Simulation summary

With r2SCAN+rVV10, we obtain for K2CaGeCl6 in Fm-3m an E_f of -1.99 eV atom⁻¹.

With r2SCAN meta-GGA, we obtain for Li25Lu6Ir5 in P4/mmm (wavelength: 633, thickness: 10) a spectrally averaged (400–700 nm) volume-normalised absorption of a small nanosphere in water of 55.7 μm² per μm³, a spectrally averaged (700–1350 nm) volume-normalised absorption of a small nanosphere in water of 4.1 μm² per μm³ and a ⟨ε2^inter⟩ (λ = 800–2500 nm) of 17.1.